Relaxed structures from a DFT study of these cases:
- bulk wurtzite Al0.67Sc0.33N; ordered alloy with zigzag chains of the rarer cation, stress-free
- bulk rock-salt TiN; stress-free
- a shorted capacitor of wurtzite Al0.67Sc0.33N (0001) between Ti-ended TiN(111) electrodes; 8 cation planes thick, ordered alloy with zigzag chains of the rarer cation, rock-salt TiN strained to fit the film, abrupt single-domain model

They can include metastable forms, forms that only their symmetry keeps from distorting, and reference structures, such as a clean host or a free molecule. Many lattices were held, and may come from another functional. Learned potentials proposed many of the starting structures, and made any amorphous part.

A periodic stack of film and electrode (14 Al, 3 Hf, 36 N, 7 Sc and 16 Ti atoms), relaxed in r2SCAN+rVV10 with its third lattice vector free:
76
Lattice="5.6364 0 0 -2.8182 4.9051 0 2.1315 0.0353 30.2641" pbc="T T T"
N 2.95 1.856 1.754
N 0.134 3.072 1.756
N 5.48 0.01 2.093
Sc 1.971 0.011 2.224
Al 4.694 1.704 2.443
Al 1.876 3.221 2.445
N 4.61 1.813 4.301
N 1.792 3.112 4.303
N 2.059 0.011 4.413
Sc 5.603 0.011 4.74
Al 2.836 1.675 4.901
Al 0.017 3.251 4.9
N 2.904 1.778 6.777
N 0.085 3.147 6.775
N 5.506 0.01 6.919
Sc 1.936 0.009 7.317
Al 4.694 1.682 7.355
Al 1.874 3.244 7.355
N 4.621 1.783 9.236
N 1.8 3.143 9.235
N -0.798 4.914 9.489
Al 2.845 1.709 9.847
Sc 2.739 4.914 9.807
Al 0.027 3.216 9.855
N 2.936 1.823 11.717
N 0.119 3.106 11.731
N 2.667 4.916 11.975
Sc 1.983 0.017 12.173
Al 4.686 1.706 12.368
Al 1.878 3.216 12.373
N 2.092 0.025 14.263
N 4.612 1.819 14.256
N 1.805 3.107 14.268
Sc 2.833 4.918 14.629
Al 0.008 3.282 14.809
Al 2.839 1.649 14.865
N -0.023 3.277 16.679
N 2.911 4.885 16.686
Hf 1.991 0.126 17.556
Hf 1.808 3.35 17.604
Hf 4.851 1.576 17.658
N 1.038 1.657 18.852
Ti 3.865 0.027 20.248
Ti 2.468 2.425 20.241
Ti 6.642 0.052 20.266
Ti 5.331 2.508 20.29
N 2.448 0.835 21.453
N 5.272 0.864 21.462
N 1.078 3.303 21.463
N 3.867 3.298 21.45
Ti 1.054 1.67 22.72
Ti 3.869 1.662 22.697
Ti -0.354 4.131 22.702
Ti 2.457 4.122 22.696
N 3.868 0.035 23.987
N 6.688 0.031 23.998
N 2.459 2.489 23.992
N 5.272 2.485 23.997
Ti 2.467 0.847 25.286
Ti 5.265 0.84 25.287
Ti 1.049 3.315 25.283
Ti 3.861 3.299 25.276
N 1.04 1.672 26.495
N 3.883 1.664 26.543
N 2.444 4.11 26.534
N -0.363 4.151 26.514
Ti 6.671 0.044 27.694
Ti 2.45 2.462 27.701
Ti 5.288 2.553 27.71
Ti 3.876 0.035 27.773
N 3.839 3.161 29.331
N 6.664 1.824 29.358
N 4.095 0.043 30.008
Sc 7.661 0.043 30.19
Al 4.913 1.707 30.17
Al 2.088 3.278 30.174

A periodic stack of film and electrode (14 Al, 3 Hf, 36 N, 7 Sc and 16 Ti atoms), relaxed in r2SCAN+rVV10 with its third lattice vector free:
76
Lattice="5.6364 0 0 -2.8182 4.9051 0 0.1018 -1.6264 30.4655" pbc="T T T"
N 2.929 1.819 1.779
N 0.119 3.095 1.781
N 5.46 0.001 1.938
Sc 1.947 0.004 2.329
Al -0.941 1.675 2.422
Al 1.878 3.236 2.432
N -1.012 1.784 4.291
N 1.807 3.131 4.298
N 2.029 0.005 4.512
Sc -0.052 0.006 4.867
Al 2.845 1.685 4.923
Al 0.025 3.229 4.922
N 2.93 1.793 6.796
N 0.111 3.122 6.795
N -0.13 0.005 6.992
Sc 1.967 0.005 7.33
Al -0.932 1.688 7.425
Al 1.885 3.228 7.424
N -1.006 1.787 9.297
N 1.812 3.13 9.296
N 2.045 0.006 9.467
Sc -0.041 0.005 9.842
Al 2.851 1.684 9.912
Al 0.032 3.232 9.913
N 2.926 1.783 11.784
N 0.108 3.133 11.784
N -0.12 0.005 11.988
Sc 1.974 0.005 12.349
Al -0.933 1.694 12.408
Al 1.885 3.222 12.408
N -1.015 1.801 14.278
N 1.803 3.114 14.278
N 2.058 0.005 14.492
Sc -0.053 0.005 14.791
Al 2.855 1.692 14.919
Al 0.036 3.222 14.918
N 2.928 1.811 16.802
N 0.109 3.103 16.802
N -0.183 0.005 16.877
Sc 1.921 0.005 17.355
Al -0.93 1.656 17.407
Al 1.889 3.258 17.406
Ti 4.792 -0.007 19.924
Ti 3.327 2.429 19.97
Ti 0.523 2.474 19.97
Ti 1.944 -0.004 20.138
N 0.518 0.83 21.195
N 3.371 0.814 21.197
N -0.891 3.251 21.2
N 1.936 3.274 21.187
Ti 0.519 -0.818 22.443
Ti 3.353 -0.822 22.445
Ti -0.881 1.632 22.436
Ti 1.938 1.643 22.438
N 1.937 0 23.731
N 4.754 0 23.736
N 0.525 2.45 23.738
N 3.345 2.456 23.736
Ti 0.525 0.816 25.014
Ti 3.342 0.819 25.016
Ti -0.887 3.271 25.025
Ti 1.932 3.266 25.016
N 1.932 1.634 26.23
N 0.513 -0.839 26.263
N 3.327 -0.795 26.259
N -0.863 1.638 26.263
Ti 1.885 0.015 27.473
Ti 4.751 -0.002 27.489
Ti 3.35 2.404 27.486
Ti 0.556 2.49 27.465
N -0.895 3.273 28.822
N 1.948 1.646 29.048
N 4.789 -0.021 29.499
Hf 2.848 -0.058 30.158
Hf 0.053 1.706 30.161
Hf -2.677 3.243 30.235
